Simulation summary

a cubic ZnS(110)/tetragonal Rb2CaH4(001) junction was studied in r2SCAN+rVV10 with HSE06 band edges, where its band offset VBM(film) − VBM(substrate) equals -0.620 eV and its band offset CBM(film) − CBM(substrate) equals -1.64 eV.
Within r2SCAN+rVV10 with HSE06 band edges, a rhombohedral RbHoO2(10-14)/orthorhombic Ta3N5(001) junction (remark: 4f levels left out) is found to have a band offset VBM(film) − VBM(substrate) of -2.10 eV and a band offset CBM(film) − CBM(substrate) of 0.726 eV.
a cubic RbI(100)/monoclinic BiVO4(010) junction was studied in r2SCAN+rVV10 with HSE06 band edges, where its band offset VBM(film) − VBM(substrate) equals 0.942 eV and its band offset CBM(film) − CBM(substrate) equals 2.41 eV.
Within r2SCAN+rVV10 with HSE06 band edges, a monoclinic ZrSe3(001)/cubic Si(110) junction is found to have a band offset VBM(film) − VBM(substrate) of -0.174 eV and a band offset CBM(film) − CBM(substrate) of -0.343 eV.
a monoclinic CuNbO3(021)/orthorhombic Ca2Si(001) junction was studied in r2SCAN+rVV10 with HSE06 band edges, where its band offset VBM(film) − VBM(substrate) equals -1.64 eV and its band offset CBM(film) − CBM(substrate) equals -0.0801 eV.
a rhombohedral MgCN2(01-12)/monoclinic Ba3P14(010) junction was studied in r2SCAN+rVV10 with HSE06 band edges, where its band offset VBM(film) − VBM(substrate) equals -0.885 eV and its band offset CBM(film) − CBM(substrate) equals 1.71 eV.
an orthorhombic Cs2Se3(010)/monoclinic Ba2ZnO3(001) junction was studied in r2SCAN+rVV10 with HSE06 band edges, where its band offset VBM(film) − VBM(substrate) equals 0.946 eV and its band offset CBM(film) − CBM(substrate) equals -1.88 eV.
Within r2SCAN+rVV10 with HSE06 band edges, a cubic Si(111)/cubic BP(111)B junction, coincidence cell 2 is found to have a band offset VBM(film) − VBM(substrate) of 0.535 eV and a band offset CBM(film) − CBM(substrate) of -0.300 eV.
a tetragonal Si3Ge(110) [diamond structure (100)]/tetragonal BaTiO3(100) junction was studied in r2SCAN+rVV10 with HSE06 band edges, where its band offset VBM(film) − VBM(substrate) equals 2.67 eV and its band offset CBM(film) − CBM(substrate) equals 0.214 eV.
a rhombohedral CuInO2(01-12)/orthorhombic MgTe2O5(110) junction was studied in r2SCAN+rVV10 with HSE06 band edges, where its band offset VBM(film) − VBM(substrate) equals 0.470 eV and its band offset CBM(film) − CBM(substrate) equals -1.11 eV.
a hexagonal CdS(10-10)/tetragonal La2O2Te(101) junction, coincidence cell 2 was studied in r2SCAN+rVV10 with HSE06 band edges, where its band offset VBM(film) − VBM(substrate) equals -1.41 eV and its band offset CBM(film) − CBM(substrate) equals -1.83 eV.
a hexagonal BaNiO3(10-10)/cubic CaO(100) junction, coincidence cell 2 was studied in r2SCAN+rVV10 with HSE06 band edges, where its band offset VBM(film) − VBM(substrate) equals -0.965 eV and its band offset CBM(film) − CBM(substrate) equals -3.08 eV.
Within r2SCAN+rVV10 with HSE06 band edges, a sodalite-type Ca4Al6O13(100)/tetragonal CaHI(001) junction is found to have a band offset VBM(film) − VBM(substrate) of -0.967 eV and a band offset CBM(film) − CBM(substrate) of 0.716 eV.
Within r2SCAN+rVV10 with HSE06 band edges, a hexagonal Li3As(0001)/trigonal SnS2(0001) junction is found to have a band offset VBM(film) − VBM(substrate) of 2.00 eV and a band offset CBM(film) − CBM(substrate) of 0.794 eV.
Within r2SCAN+rVV10 with HSE06 band edges, a rhombohedral AlF3(10-14)/trigonal SiO2(10-11) junction, coincidence cell 2 is found to have a band offset VBM(film) − VBM(substrate) of -3.00 eV and a band offset CBM(film) − CBM(substrate) of -0.118 eV.
Within r2SCAN+rVV10 with HSE06 band edges, Cmcm CaSO4(001) on F-43m BAs(110) is found to have a band offset VBM(film) − VBM(substrate) of -3.09 eV and a band offset CBM(film) − CBM(substrate) of 3.37 eV.
Within r2SCAN+rVV10 with HSE06 band edges, a hexagonal CdSe(11-20)/monoclinic TaON(100) junction is found to have a band offset VBM(film) − VBM(substrate) of 1.29 eV and a band offset CBM(film) − CBM(substrate) of -0.331 eV.
Within r2SCAN+rVV10 with HSE06 band edges, a rock-salt LiF(100)/trigonal CaZn2P2(0001) junction is found to have a band offset VBM(film) − VBM(substrate) of -5.62 eV and a band offset CBM(film) − CBM(substrate) of 4.73 eV.
Within r2SCAN+rVV10 with HSE06 band edges, a rock-salt MgO(100)/trigonal La2O2Se(0001) junction is found to have a band offset VBM(film) − VBM(substrate) of -1.40 eV and a band offset CBM(film) − CBM(substrate) of 2.04 eV.
Within r2SCAN+rVV10 with HSE06 band edges, a tetragonal Sr4As2O(101)/chalcopyrite AgInTe2(001) junction is found to have a band offset VBM(film) − VBM(substrate) of -0.422 eV and a band offset CBM(film) − CBM(substrate) of 0.530 eV.
Within r2SCAN+rVV10 with HSE06 band edges, an antifluorite K2Te(111)/hexagonal WSe2(0001) junction is found to have a band offset VBM(film) − VBM(substrate) of 0.520 eV and a band offset CBM(film) − CBM(substrate) of 1.89 eV.
Within r2SCAN+rVV10 with HSE06 band edges, a tetragonal Ca2ZnN2(001)/hexagonal MoTe2(0001) junction is found to have a band offset VBM(film) − VBM(substrate) of 0.499 eV and a band offset CBM(film) − CBM(substrate) of 0.890 eV.
Within r2SCAN+rVV10 with HSE06 band edges, a mullite-type Bi2Al4O9(010)/cubic Si(100) junction, coincidence cell 2 is found to have a band offset VBM(film) − VBM(substrate) of -2.47 eV and a band offset CBM(film) − CBM(substrate) of 0.274 eV.
Within r2SCAN+rVV10 with HSE06 band edges, R-3 CaSnO3(01-12) on P4/nmm LaOF(001) is found to have a band offset VBM(film) − VBM(substrate) of -1.02 eV and a band offset CBM(film) − CBM(substrate) of -2.61 eV.